Formula & Symmetry & Case & Functional & Remark & Result \\
\hline
MgTiRh4Zn2 & P4/mmm & P4/mmm order with 33% unlike pairs & GGA-PBEsol & - & density of states within about 0.4 eV of the Fermi level 0.377 states/eV per atom; energy relative to the P4/mmm order with 100% unlike pairs 10.14 meV/atom \\
rhombohedral Ag6 O6 Se1 & R$\bar{3}$ & - & GGA-PBEsol & - & density of states within about 0.4 eV of the Fermi level 0.226 states/eV per atom \\
YRu4Si6 & I-42m & - & rSCAN & - & density of states within about 0.4 eV of the Fermi level 0.355 states/eV per atom \\
trigonal S6 Se4 Ta1 Ti4 & P3m1 & - & LAK & - & density of states within about 0.4 eV of the Fermi level 0.317 states/eV per atom \\
rhombohedral Au1 Pt3 Sn8 & R$\bar{3}$ & - & r²SCAN & - & density of states within about 0.4 eV of the Fermi level 0.473 states/eV per atom \\
orthorhombic Si1 Zr2 & Pnma & - & mBEEF & - & density of states within about 0.4 eV of the Fermi level 0.926 states/eV per atom \\
Ti2Ir & Fd-3m & - & r²SCAN & - & density of states within about 0.4 eV of the Fermi level 1.103 states/eV per atom \\
tetragonal Ag1 Ge1 Rh2 & P4/mmm & P4/mmm-ordered, unlike-pair fraction 33% & GGA-PBEsol & - & density of states within about 0.4 eV of the Fermi level 0.490 states/eV per atom; energy relative to the Fm-3m order -78.37 meV/atom \\
orthorhombic Co1 Pd2 & Immm & ↑↓↑↓ spin order & GGA-PBEsol & - & density of states within about 0.4 eV of the Fermi level 1.388 states/eV per atom; largest spin moment on one atom 1.971 μB \\
monoclinic Mo1 Se8 Ti2 Zr1 & P2/m & - & HSE06 & - & density of states within about 0.4 eV of the Fermi level 0.169 states/eV per atom; spin polarisation near the Fermi level 46.79 %; largest spin moment on one atom 1.717 μB \\
cubic Co1 Ir1 Mg1 Zr1 & P$\bar{4}$3m & - & MS2 & - & density of states within about 0.4 eV of the Fermi level 0.469 states/eV per atom; spin polarisation near the Fermi level -20.54 %; largest spin moment on one atom 1.294 μB \\
rhombohedral Mg1 Pt4 Zn1 Zr2 & R$\bar{3}$m & R$\bar{3}$m-ordered, unlike-pair fraction 100% & HSEsol & - & density of states within about 0.4 eV of the Fermi level 0.430 states/eV per atom \\
trigonal Ba3 Nb2 O9 Sn1 & P$\bar{3}$m1 & biaxially strained by +2% in the (10$\bar{1}$0) plane & r²SCAN & - & density of states within about 0.4 eV of the Fermi level 0.298 states/eV per atom; energy relative to the unstrained cell 10.05 meV/atom; mean in-plane stress, positive in tension 5.926 GPa \\
cubic Fe1 Ga1 & Pm$\bar{3}$m & - & PBEsol+SOC & - & density of states within about 0.4 eV of the Fermi level 1.122 states/eV per atom; largest spin moment on one atom 0.738 μB; largest orbital moment on one atom, in size 0.040 μB \\
rhombohedral Co3 Ta1 & R$\bar{3}$m & - & v2-sregTM & - & density of states within about 0.4 eV of the Fermi level 0.933 states/eV per atom \\
trigonal Ge2 Sb2 Se5 & P3m1 & - & rev-vdW-DF2 & - & density of states within about 0.4 eV of the Fermi level 0.328 states/eV per atom; energy relative to the P-3m1 order with 29% unlike pairs 44.39 meV/atom \\
tetragonal In1 Pt2 U1 & I4/mmm & - & r²SCAN & - & density of states within about 0.4 eV of the Fermi level 0.900 states/eV per atom; largest spin moment on one atom 2.196 μB \\
orthorhombic Ge4 Ni4 Ti3 & Immm & - & LDA & doubtful: the average over energy may be far from the value at the Fermi level itself, and can even change the other way & density of states within about 0.4 eV of the Fermi level 0.618 states/eV per atom \\
tetragonal Mg1 Si2 Sr1 Zn1 & P4$_2$/mmc & - & GGA-PBEsol & - & density of states within about 0.4 eV of the Fermi level 0.331 states/eV per atom; energy relative to the I-4m2 order 9.427 meV/atom \\
orthorhombic Al6 Mn1 & Cmcm & uniaxially strained by -2.25% along [001], zero transverse strain & LDA & - & density of states within about 0.4 eV of the Fermi level 0.333 states/eV per atom \\
tetragonal Ni1 Pd1 Sc2 & P4/mmm & - & r²SCAN & - & density of states within about 0.4 eV of the Fermi level 0.654 states/eV per atom \\
tetragonal Ba1 S6 Ta4 & P4/mmm & - & LAK & - & density of states within about 0.4 eV of the Fermi level 0.250 states/eV per atom \\
SrCa2Cu9 & R-3m & -2% biaxial strain in the (0001) plane & GGA-PBEsol & - & density of states within about 0.4 eV of the Fermi level 0.446 states/eV per atom; energy relative to the unstrained cell 5.256 meV/atom; mean in-plane stress, positive in tension -2.413 GPa \\
Fe7Cr6 & R-3m & - & rMS-RPBEl & doubtful & density of states within about 0.4 eV of the Fermi level 1.003 states/eV per atom; spin polarisation near the Fermi level -8.39 %; largest spin moment on one atom 2.444 μB \\
Sc4AgZn2Al & C2/m & C2/m order & BEEF-vdW & - & density of states within about 0.4 eV of the Fermi level 0.848 states/eV per atom \\
orthorhombic Si2 W1 & Pnma & - & LDA & - & density of states within about 0.4 eV of the Fermi level 0.103 states/eV per atom \\
orthorhombic Ni5 Si1 & Cmmm & spin-restricted & TASK & - & density of states within about 0.4 eV of the Fermi level 1.128 states/eV per atom \\
monoclinic Cu4 Ge1 Ni2 O10 Si1 & Cm & uniaxial strain ∥ [001]: +2.25% & GGA-PBEsol & doubtful: two programs disagree under PBEsol & density of states within about 0.4 eV of the Fermi level 0.353 states/eV per atom \\
monoclinic C6 Mo1 Si2 Ta2 W1 & Cm & - & LDA+SOC & - & density of states within about 0.4 eV of the Fermi level 0.442 states/eV per atom \\
ReNiSn & P-43m & at 10 GPa & r²SCAN & - & density of states within about 0.4 eV of the Fermi level 0.789 states/eV per atom; spin polarisation near the Fermi level 12.82 %; largest spin moment on one atom 0.670 μB \\
tetragonal Co2 Sc1 Si2 & I4/mmm & - & GGA-PBEsol & - & density of states within about 0.4 eV of the Fermi level 0.547 states/eV per atom \\
orthorhombic Al3 Cu1 Pt1 Ru1 & Cmmm & - & SG4 & - & density of states within about 0.4 eV of the Fermi level 0.313 states/eV per atom \\